{"compound": "Co-Pt compound Co₄Pt", "space_group": "I4/m", "method": "r2SCAN", "maximum on-site magnetic moment [μ_B]": 2.04, "μ_0M_s [T]": 1.58, "spin polarization ratio at the Fermi energy (absolute value) [%]": 73, "energy of the lowest non-ferromagnetic order relative to the ferromagnetic state [meV per magnetic atom]": 102}
{"compound": "Nd₂MoO₆ (neodymium molybdenum oxide)", "space_group": "C2/c", "method": "r2SCAN", "cell volume per atom [Å³/atom]": 14}
{"compound": "Ca2Sn3O8", "space_group": "C2/m", "method": "r2SCAN", "cell volume per atom [Å³/atom]": 13}
{"compound": "Zr₃C₂Br₂", "space_group": "P-3m1", "method": "r2SCAN", "plasma frequency anisotropy ωp,mid/ωp,max along the principal axes": 1, "fraction of incident solar radiation absorbed by a flat surface [%]": 59, "visible light transmission (VLT) at 200 nm film thickness [%]": 1, "quasi-static Q_LSPR (−ε1/ε2) at 555 nm": 0.00, "reflectance (555 nm) [%]": 20, "reflectance difference between polarizations at 555 nm [points]": 7}
{"compound": "(C₂H₆)(CH₄)(HCl)₂(PBrF₂)", "space_group": "P-1", "system": "(01-1) slab", "method": "r2SCAN+rVV10", "remark": "perhaps lowered by a distortion", "surface energy per unit area [J/m^2]": 0.1}
{"compound": "Mg3WN4", "space_group": "Pmn21", "method": "r2SCAN", "piezoelectric d coefficient for hydrostatic loading [pC/N]": 3.5, "minimum principal strain per unit electric field along the polar axis [pC/N]": -5.7, "highest piezoelectric charge constant in shear [pC/N]": 15.9, "maximum thickness-shear electromechanical coupling coefficient k² [%]": 13.1}
{"compound": "fluorite-type platinum dialuminide", "space_group": "Fm-3m", "method": "r2SCAN", "incompressibility [GPa]": 143}
{"compound": "VRu3", "space_group": "Pm-3m", "system": "(111) surface", "method": "PBEsol", "surface energy per unit area [J/m^2]": 2.6}
{"compound": "SnONH", "space_group": "C2/m", "method": "HSE06+D3", "net magnetic moment μ [μ_B/atom]": 0.0}
{"compound": "PdS2", "space_group": "C2/c", "system": "temperature: 600, carriers: electrons, doping: 19", "method": "phonons at Γ and the response to a field (r2SCAN+rVV10)", "static relative permittivity supplied to AMSET": 18.7, "effective polar-optical-phonon (POP) energy [meV]": 22}
{"compound": "Sc3ReOs2Ge2B", "space_group": "Amm2", "system": "(100) surface", "method": "r2SCAN", "surface energy per unit area [J/m^2]": 2.1}
{"compound": "SnGe₂O₆", "space_group": "P-31m", "method": "r2SCAN", "shear modulus μ [GPa]": 128, "modulus of elasticity [GPa]": 324}